RbAg₃Se₂ in C2/m, no. 12 | MACE-MPA-0 (machine-learned potential) | formation energy: -0.44 eV/atom
MgSn₄Se₅ in C2/m, no. 12 | SCAN+rVV10 (remark: doubtful: it includes the strain energy of another functional's geometry) | formation energy: -0.56 eV/atom
V₂WRh in P4/mmm, no. 123 | r2SCAN | formation energy: -0.22 eV/atom
Hf₃ZnP in Cmcm, no. 63 | BLYP (remark: doubtful: it includes the strain energy of another functional's geometry) | formation energy: -0.47 eV/atom
Mo3PtS4Te4 in R3m | PBEsol | formation energy: -0.51 eV/atom
MoTlOI₄ in C2, no. 5 | r2SCAN (remark: not the ground state; doubtful: it includes the strain energy of another functional's geometry) | formation energy: -0.92 eV/atom
CdMg₂HgS₃Se in Amm2, no. 38 | r2SCAN | formation energy: -1.04 eV/atom
NbV₂W₉ in Immm, no. 71 | r2SCAN+SOC | formation energy: -0.06 eV/atom
BaCoSi in P4/nmm, no. 129 | MACE-MPA-0 (machine-learned potential) | formation energy: -0.41 eV/atom
NbNiSi in P4/nmm, no. 129 | LDA (remark: doubtful: it includes the strain energy of another functional's geometry) | formation energy: -0.75 eV/atom
CdMg₅Te₆ in Cm, no. 8 | r2SCAN | formation energy: -0.97 eV/atom
YSeO3F in P21/c | LDA (remark: doubtful: it includes the strain energy of another functional's geometry) | formation energy: -2.73 eV/atom